Computed values

* monoclinic GaAl2P3 (gallium aluminum phosphide) [Cc]: r2SCAN modulus of rigidity (G) 53 GPa, Young's modulus 134 GPa
* fergusonite YNbO4 [C2/c]: r2SCAN modulus of rigidity (G) 63 GPa, Young's modulus 166 GPa
* Ba2GaSbS5 [Pnma]: r2SCAN+rVV10 modulus of rigidity (G) 20 GPa, Young's modulus 49.7 GPa
* trigonal BaPb2Cl6 (barium lead chloride) [P-31m]: r2SCAN modulus of rigidity (G) 7 GPa, Young's modulus 18 GPa
* triclinic SbPS4 [P-1]: r2SCAN+rVV10 modulus of rigidity (G) 6 GPa, Young's modulus 15 GPa
* tetragonal Eu-Pd-Au-Ga compound Eu2Pd3AuGa4 [P4mm]: r2SCAN modulus of rigidity (G) 19 GPa, Young's modulus 53 GPa
* double perovskite Sr2CrSbO6 [C2/m]: r2SCAN+U modulus of rigidity (G) 70 GPa, Young's modulus 185 GPa
* trigonal Zr-Ti-Cr compound ZrTiCr4 [P-3m1]: r2SCAN modulus of rigidity (G) 52 GPa, Young's modulus 137 GPa
* CoSn8 [P-62m]: r2SCAN modulus of rigidity (G) 11 GPa, Young's modulus 30 GPa
* orthorhombic K2NaInSb2 (potassium sodium indium antimonide) [Cmce]: r2SCAN+rVV10 modulus of rigidity (G) 13 GPa, Young's modulus 34 GPa
* Ba2TiS4 [Pnma]: r2SCAN+rVV10 modulus of rigidity (G) 17 GPa, Young's modulus 44 GPa
* tetragonal NbP (niobium phosphide) [I4_1md]: r2SCAN modulus of rigidity (G) 117 GPa, Young's modulus 292 GPa
* Mg3InN [Pm-3m]: r2SCAN modulus of rigidity (G) 50 GPa, Young's modulus 124 GPa
* triclinic Mn7(HPO4)4(PO4)2 [P-1]: r2SCAN+U modulus of rigidity (G) 41 GPa, Young's modulus 107 GPa
* orthorhombic La-Ni-Cu compound La2NiCu3 [Pmm2]: r2SCAN modulus of rigidity (G) 12 GPa, Young's modulus 35 GPa
* monoclinic Fe-Ga compound Fe6Ga5 [C2/m]: r2SCAN modulus of rigidity (G) 66 GPa, Young's modulus 171 GPa